At the r2SCAN level, the (130) facet of intermetallic SrMg5Al2 (Immm, no. 71) shows a work function of 3.64 eV.
According to r2SCAN, the (105) facet of ThCr2Si2-type SrRh2As2 has a work function of 3.27 eV.
According to r2SCAN, the (11-26) facet of zirconium nitride (Zr3N) (R-3c, no. 167) has a work function of 3.15 eV.
According to r2SCAN, the (110) surface of ZrTa2N (P4/nmm) has a work function of 3.99 eV.
According to r2SCAN, the (043) facet of sodium tantalum nitride (NaTa3N5) (Cmcm, no. 63) has a work function of 3.16 eV.
At the r2SCAN level, the (013) surface of NbCoAs (Pnma) shows a work function of 4.13 eV.
According to r2SCAN, the (010) facet of CrB-type VB (Cmcm, no. 63) has a work function of 3.81 eV.
At the r2SCAN level, the (100) facet of molybdenum germanide (MoGe2) (Pnma, no. 62) shows a work function of 4.85 eV.
At the r2SCAN level, the (001) facet of intermetallic NdFe2Al (Pmma, no. 51) shows a work function of 3.24 eV.
According to r2SCAN, the (110) surface of W5Ge3 (I4/mcm) has a work function of 4.70 eV.
At the r2SCAN level, the (110) surface of VNi2P3 (Pmc21) (no spin) shows a work function of 5.33 eV.
At the r²SCAN+rVV10 level, the (110) facet of intermetallic Sc2OsZn (Fm-3m, no. 225) shows a work function of 3.91 eV.
At the r2SCAN level, the (201) facet of intermetallic MgAg6Sn (P4/mmm, no. 123) shows a work function of 4.38 eV.
At the r2SCAN level, the (001) surface of Sc3Ti2N4 (C2/m) shows a work function of 3.77 eV.
At the r²SCAN+rVV10 level, the (21-2) facet of strontium platinum arsenide (SrPt2As2) (P2_1/c, no. 14) shows a work function of 4.03 eV.
According to r2SCAN, the (100) facet of intermetallic Na2Au2Sn (C2/c, no. 15) has a work function of 3.38 eV.
According to LDA, the (02-21) facet of intermetallic Co2Ga3 (P-3m1, no. 164) (nonmagnetic calculation) has a work function of 4.72 eV.
According to PBEsol, the (013) facet of intermetallic Ca2MgPd2 (Immm, no. 71) has a work function of 3.25 eV.
At the r2SCAN level, the (210) facet of michenerite (BiPdTe) shows a work function of 4.60 eV.
At the PBEsol level, the (02-21) facet of intermetallic Zr2NiAl3 (R-3m, no. 166) (nonmagnetic calculation) shows a work function of 4.02 eV.
According to r²SCAN+rVV10, the (10-17) facet of actinium gallium telluride (Ac2Ga2Te) (R-3m, no. 166) has a work function of 3.02 eV.
According to r2SCAN, the (221) facet of CsCl-type TiFe (nonmagnetic calculation) has a work function of 3.97 eV.
According to r2SCAN, the (112) surface of HfTaAs (Pnma) has a work function of 3.94 eV.
At the r2SCAN level, the (116) facet of intermetallic MgZr3Zn4 (I4/mmm, no. 139) shows a work function of 4.04 eV.
According to PBEsol, the (001) facet of intermetallic LaAgIn5 (P4/mmm, no. 123) has a work function of 4.04 eV.
According to r2SCAN, the (10-10) surface of Zr5Al3N (P63/mcm) has a work function of 4.54 eV.
According to r2SCAN, the (112) facet of iridium silicide (Ir3Si) (I4/mcm, no. 140) has a work function of 5.10 eV.
At the r2SCAN level, the (100) facet of rhodium antimonide (RhSb2) (P2_1/c, no. 14) shows a work function of 4.77 eV.
At the r2SCAN level, the (105) facet of sodium gadolinium sulfide (NaGd4S5) (Immm, no. 71) shows a work function of 2.40 eV.
At the r2SCAN level, the (110) surface of Sc3GaC (Pm-3m) shows a work function of 2.40 eV.
At the r2SCAN level, the (111) facet of gallium titanium oxide (Ga2Ti7O6) (C2/m, no. 12) shows a work function of 3.66 eV.
According to r²SCAN+rVV10, the (105) facet of intermetallic Hf2Zn (I4/mmm, no. 139) has a work function of 4.06 eV.